r2SCAN+rVV10 gives CsSmSiS4 (space group P212121) an RMS atomic displacement (Si, a axis, 298 K) of 0.098 angstrom, an RMS atomic displacement (Si, b axis, 298 K) of 0.099 angstrom, a root-mean-square displacement of silicon along the c axis at 298 K of 0.105 angstrom, an RMS atomic displacement (S, a axis, 298 K) of 0.112 angstrom, an RMS atomic displacement (S, b axis, 298 K) of 0.114 angstrom and a root-mean-square displacement of sulfur along the c axis at 298 K of 0.112 angstrom.
r2SCAN gives RbAuO2 (space group Cmcm) an Au quadrupolar coupling magnitude of 177 MHz and a highest Au NQR frequency of 94.1 MHz.
r2SCAN+D3 gives hcp Tb a cell parameter a of 3.607 angstrom and a c-axis lattice parameter of 5.678 angstrom. Experiment gives Tb (P63/mmc) a = 3.6, c = 5.69 Å (hcp, 298 K).
r2SCAN predicts that the 193Ir Mössbauer spectrum of Y₂MgIrO₆ (space group No. 14) has a ΔE_Q(Ir) of -4.74 mm/s, a principal EFG component V_zz at the Ir site of -30.5 ×10²¹ V/m² and an EFG asymmetry (Ir) of 0.21.
HSE06+SOC predicts that holes in LiBiF₆ (space group No. 148) (remark: The holes are so heavy that they may hop rather than move in bands, which the calculation assumes) has a Seebeck coefficient (1e+18 cm⁻³ doping, 300 K) of 859 μV/K, a Seebeck coefficient (1e+19 cm⁻³ doping, 300 K) of 660 μV/K, a Seebeck coefficient (1e+20 cm⁻³ doping, 300 K) of 462 μV/K and a Seebeck coefficient (1e+21 cm⁻³ doping, 300 K) of 263 μV/K.
r2SCAN predicts that Sc₆CoRh₅ (space group No. 65) has a mean spins by Hirshfeld partitioning (Co) of 1.22 μB.
HSE06+SOC gives electrons in Ba₂Mg₂Sb₃ (space group No. 12) a Seebeck coefficient (1e+21 cm⁻³ doping, 300 K) of -8 μV/K.
r2SCAN with HSE06 band edges predicts that W_Sc in Sc₆WO₁₂ (space group No. 148) has an unpaired-spin count for q = -3 of 2.
r2SCAN predicts that La2NiIrB2N2 (space group P-4m2) has a principal EFG component V_zz at the Ir site of 35.9 ×10²¹ V/m², an EFG asymmetry (Ir) of 0.00, an Ir quadrupolar coupling magnitude of 709 MHz and a highest Ir NQR frequency of 354 MHz.
r2SCAN+rVV10 gives CsHgAsS₃ (space group No. 14) a principal EFG component V_zz at the Hg site of 26.2 ×10²¹ V/m² and an EFG asymmetry (Hg) of 0.75.
r2SCAN+SOC predicts that Rb₂MoF₆ (space group No. 164) has a MAE density of -3.37 MJ/m³ and a magnetic anisotropy energy (MAE) of -3.2 meV per magnetic atom.
r2SCAN gives Ho₅Os₄Ge₁₀ (space group No. 127) a principal EFG component V_zz at the Os site of -9.47 ×10²¹ V/m², an EFG asymmetry (Os) of 0.76, an Os quadrupolar coupling magnitude of 197 MHz and a highest Os NQR frequency of 108 MHz.